Computed values

## InTaO4 (Cmmm)
DD-RSH-CAM results
calculated lowest direct bandgap: 5.041 eV

## RhAsTe (Pca21)
r²SCAN results
calculated lowest direct bandgap: 1.107 eV

## Cs2Mg2PSb (P4mm)
evGW0@r2SCAN results
calculated lowest direct bandgap: 2.101 eV

## Se2S (C2), +1% biaxial strain in the (010) plane, other dimensions held
HSE06+D3 results
calculated lowest direct bandgap: 2.742 eV

## GeSiO3 (R-3)
HLE17 results
calculated lowest direct bandgap: 5.031 eV

## Na2MgC2O6 (R-3m)
PBEsol0 results
calculated lowest direct bandgap: 6.202 eV

## InGa5Te3Se3 (Cm), +1% uniaxial strain along [010]
rVV10 results
calculated lowest direct bandgap: 0.366 eV

## Cd3SnSe4 (I-42m), +2% uniaxial strain along [100]
HSE06 results
calculated lowest direct bandgap: 2.146 eV
strain energy: 0.758 meV/atom
σ_uniaxial (tensile > 0): 0.404 GPa

## RbAsCl3F (P1)
HSE06 results
calculated lowest direct bandgap: 4.853 eV

## Ga3BAs4 (P-4m2)
r2SCAN0 results
calculated lowest direct bandgap: 2.090 eV

## CuAu-type CuInS2, +0.5% biaxial strain in the (001) plane
HISS results
calculated lowest direct bandgap: 1.780 eV
strain energy: 0.290 meV/atom
avg. in-plane stress (+ = tension): 0.436 GPa
expt.: unstrained CuInS2 (chalcopyrite, I-42d): band gap 1.5 eV

## Ba3Sc4O9 (R3), on the lattice of Ba3Y4O9
evGW@r2SCAN results
calculated lowest direct bandgap: 5.827 eV

## ScPbIO6 (P312)
mBJ results
calculated lowest direct bandgap: 3.582 eV

## orthorhombic perovskite LaGaO3, +1.5% biaxial strain in the (001) plane, other dimensions held
HSE06 results
calculated lowest direct bandgap: 5.265 eV
expt.: unstrained LaGaO3 (orthorhombic perovskite, Pnma): band gap 4.4 eV

## K2BeGeTe4 (I-4)
rSCAN results
calculated lowest direct bandgap: 1.645 eV

## K2AgOI (P4/mmm)
PBEsol results
calculated lowest direct bandgap: 2.229 eV

## In2Al3N5 (R3m)
TASK results
calculated lowest direct bandgap: 1.959 eV

## CuSiPS (R3m)
AM05 results
calculated lowest direct bandgap: 0.945 eV

## NaGaH (R-3m)
HSE06 results
calculated lowest direct bandgap: 0.402 eV

## antifluorite Li2O
HSE06 results
calculated lowest direct bandgap: 7.114 eV

## Mg4SSe3 (Pm-3m), at 3 GPa
HSE06 results
calculated lowest direct bandgap: 2.882 eV

## Li2Tl2STe3 (C2), -0.5% biaxial strain in the (001) plane
evGW@r2SCAN results
calculated lowest direct bandgap: 1.667 eV

## Sr2TeF2 (I4/mmm)
PBEsol results
calculated lowest direct bandgap: 2.554 eV

## HgMg3Se3Te (P3m1), +2.4% biaxial strain in the (11-20) plane
HSE06 results
calculated lowest direct bandgap: 1.022 eV
strain energy: 6.930 meV/atom
avg. in-plane stress (+ = tension): 1.639 GPa